* single Mg adatom at a close-packed step on the Ir(100) surface: r2SCAN+rVV10 (remark: this method missed its lab check on metal adatoms) adsorption energy of the adatom attached to the step from the lower terrace, free-atom reference (negative = bound) -4.208 eV
* amorphous In-Ga-Zn oxide (In:Ga:Zn = 1:3:6), O atom (of those within 4 Å) whose 1s level changes most at an O vacancy (charge 0): HSE06 ΔSCF on r2SCAN geometries (remark: not checked against measurements; a learned potential made the glass; some sites may ionize in a larger cell; some sites include a lasting rearrangement of the glass) O 1s BE shift vs. the defect-free film's O mean (average of 33 sites) -0.03 eV, O 1s core-level shift (CLS) from the mean O 1s BE of the defect-free film, minimum across 33 sites -0.76 eV, ΔBE(O 1s) relative to the O mean in the defect-free film (max of 33 sites) 1.32 eV, 1σ of the O 1s CLS (N = 33 sites) 0.41 eV, ΔBE(O 1s) vs. the defect-free film's O mean, avg. of the 3 sites bonded to 1 Ga + 2 Zn -0.02 eV
* cubic In2O3, P at the O position (PO), charge +3, P relaxed off the site, like an interstitial beside a vacancy, no free-carrier scattering: HSE06 (partly with r2SCAN force constants) + T-matrix and Boltzmann transport (remark: the same calculation in r2SCAN missed its lab check on dopants that give free carriers; the defect's scattering is probably a little low) kL (300 K, defect conc. 1e17 cm⁻³) 12.7 W m⁻¹ K⁻¹, lattice thermal conductivity at 300 K for a defect concentration of 1 × 10¹⁸ cm⁻³ 12.6 W m⁻¹ K⁻¹, kL (300 K, defect conc. 1e19 cm⁻³) 11.5 W m⁻¹ K⁻¹, κph (T = 300 K, N_def = 1 × 10²⁰ cm⁻³) 7.69 W m⁻¹ K⁻¹
* θ-Al2O3, Ni interstitial migration, path: the lowest for long-range travel along one line, charge 0: DFT (r2SCAN) (remark: not checked against measurements) migration energy barrier 0.44 eV, volume of migration, defined as +∂Em/∂p -0.8 Å^3, biaxial strain sensitivity of the activation energy for migration, (001) plane, tension positive 37 meV/%, dE_m/dε (uniaxial stress ∥ [100], tensile ε > 0) -8 meV/%
* interstitial fluorine in amorphous indium gallium oxide (In:Ga = 1:1), at a site where it rests at charge -1 as a fluoride ion, with F bonded to Ga at 2.00 Å, Ga at 2.13 Å, In at 2.31 Å, Fermi level at the conduction band minimum, against ½F2: DFT (r2SCAN) (remark: a learned potential made the glass; not checked against measurements; one site in one model; includes a lasting rearrangement of the glass) defect formation energy, q = -1 -3.08 eV
* H_i in amorphous InGaZnO4 generated with a cooling rate of 270 K/ps, 168-atom sample no. 3, Fermi level at the conduction band minimum, against ½H2: DD-PBE0 (remark: a learned potential made the glass; the activation energy is too high, to judge by measurements) ΔEf(min) + ΔEm(long-range) for charge state +1 0.66 eV
* β-Si3N4(10-10) with 4.5 NH2 and 4.5 NH per nm², Cl atom (bonded to Al; accepting 2 H bonds from N) of intact adsorbed AlMe2Cl, coverage 0.76 per nm²: r2SCAN+rVV10 d(Cl–Al) 2.22 Å, min. accepted H-bond length (H···A, donor N) 2.36 Å, height h above the top non-H atom of the adsorbate-free slab 1.0 Å
* bare GaN(10-10), Xe atom (bonded to 2 F) of intact adsorbed XeF2, coverage 1.01 per nm²: r2SCAN ΔSCF on r2SCAN+rVV10 geometries (remark: its lab check passed, but had no case like this; at best metastable, as a reacted form is lower; less sure, as electrons probably drifted into a level that the hole pulls down) BE(Xe 3d5/2) relative to E_vac of the surface prior to adsorption (single-line experimental calibration) 675.73 eV
* reaction NiCp(NO)* → Ni(NO)* + (Cp)* on Si-terminated NiSi2(111) precovered with 7.8 Cl per nm², 1.15 nm² cell: r2SCAN+rVV10//rev-vdW-DF2 (remark: the same calculation in rev-vdW-DF2 missed its lab check on clean surfaces' barriers; the surface itself rearranges; the layer rearranges into a higher form than its reference, and a lower one may exist; any barrier to entering the layer is left out; only an estimate, as no saddle converged) saddle-point energy with respect to the gaseous reactant 0.84 eV
* clean (100) surface of germanium with p(2×2) ordering of buckled dimers, C atom (in CH3O; bonded to 3 H and O) of the adsorbed product of the step MeOH → OMe* + H* (MeOH dissociates at a bond to H), coverage 0.78 per nm²: HSE06 ΔSCF on r2SCAN+rVV10 geometries (remark: not checked against measurements; the product may have lower forms) C 1s binding energy shift relative to C bonded to 3 H and O in gas-phase methanol -1.92 eV
* the reaction Al(CH3CH(CH2)CH3)3F* → Al(CH3CH(CH2)CH3)3* + F* on Al/Ru-terminated RuAl(110): rev-vdW-DF2 aluminum-fluorine distance in the activated complex (bond being broken) 2.65 Å, TS imaginary mode frequency with a frozen slab (absolute value) 90 cm^-1, net adsorbate charge at the transition state from Bader analysis -0.66 e, ΔZPE‡ (forward) 0.00 eV
* unsupported 5-cation-layer Hf0.5Zr0.5O2 (101) slab cleaved from the tetragonal P42/nmc phase, indexed on a 3.6 × 3.6 × 5.2 Å cell, Hf and Zr in alternate planes, with 4 HF taken up on each face per 45 Å² cell: r2SCAN on r2SCAN+rVV10 geometries (remark: not checked against measurements; the bare film is only metastable; it may have no barrier to the lower form; only metastable) integral adsorption energy per HF, starting from the uncovered film (negative for exothermic uptake) -1.625 eV
* (101)-oriented alpha-cristobalite SiO2 with 4.9 Q3 Si-OH surface sites per nm², band of the bend of CH bonded to two C and Hf (the 5th highest in wavenumber of 6 such; 4 modes per cell) at the reacting site after the step O-H* + HfCp2Me2 → O-Hf(C5H5)2Me* + CH4, 1.6 nm² cell: r2SCAN+rVV10 (remark: such values missed their lab check in r2SCAN+rVV10; the product may have lower forms) harmonic vibrational frequency (intensity-weighted average) 928 cm^-1, harmonic wavenumber with deuterium substituted for hydrogen 734 cm^-1
* (CH3)2NNH2(ads) → CH3N(CH2)NH2(ads) + H(ads) on Ru(0001) with 1.3 nm⁻² of preadsorbed hexafluoroacetylacetonate, 1.59 nm² cell, hfac: hexafluoroacetylacetonate: harmonic transition-state theory on r2SCAN+rVV10//rev-vdW-DF2 (remark: the same calculation in rev-vdW-DF2 missed its lab check on clean surfaces' barriers; may be too fast, as any rise to the separated fragments isn't counted) log10 of the forward rate constant in s⁻¹ at 200 °C 8.1, log10 of the forward rate constant in s⁻¹ at 300 °C 9.0, log10 of the forward rate constant in s⁻¹ at 400 °C 9.6
* Co(0001) (clean surface), C atom (in C2H5; bonded to 3 H and C, and to Co of the surface) of the adsorbed product of the step ZnEt2 → ZnEt* + Et*, coverage 1.19 per nm²: RPBE ΔSCF on r2SCAN+rVV10 geometries (remark: not checked against measurements; the product may have lower forms) C 1s core-level shift vs. C bonded to 3 H and C in gaseous DEZ (adsorbate-free surface work function added) -0.91 eV
* gas-phase ligand exchange NiCl2 + Al(N(CH3)2)3 → Ni(N(CH3)2)Cl + Al(N(CH3)2)2Cl: ωB97X-D3(BJ) length of the newly formed Ni–N bond in the first product 1.77 Å, Mayer bond order of the new Ni-N bond in the first product 1.07, partial atomic charge (Hirshfeld) on Ni in product 1 0.34 e, new Al–Cl bond length in the second product 2.10 Å, Mayer bond order between the newly bonded Al and Cl atoms in the second product 1.13, Hirshfeld atomic charge of Al in the second reaction product 0.57 e